Calculated properties

Compound & Symmetry & Method & Magnetization M [μB/atom] \\
\hline
vanadyl trifluoride (VOF$_{3}$) & Pmm2 & r2SCAN+D4 & 0.00 \\
La$_{3}$Sb$_{2}$Te$_{3}$ & P6$_{3}$/mcm & DFT-PBE & 0.00 \\